near-interface Ge dangling bond with two Si and one Ge back-bonds at SiO2 on strain-relaxed Si0.5Ge0.5(001), 0.5 Å into the Si0.5Ge0.5 from interface 2, total charge +1, reaction: Ge-H + H on an anion → bare Ge + H2 | r2SCAN (remark: one path at one site in one model; the same calculation in HSE06 missed its lab check) | reactant-state energy relative to the separated neutral dangling bond, H2 gas molecule and hole at the top of the Si0.5Ge0.5 valence band: 0.40 eV | transition state (TS) energy with the zero set at the non-interacting neutral dangling bond, gas-phase H2 and Si0.5Ge0.5 valence-band-edge hole: 0.74 eV | relative energy of the final state (zero = isolated neutral dangling bond + H2 gas + hole at EV of Si0.5Ge0.5): 0.45 eV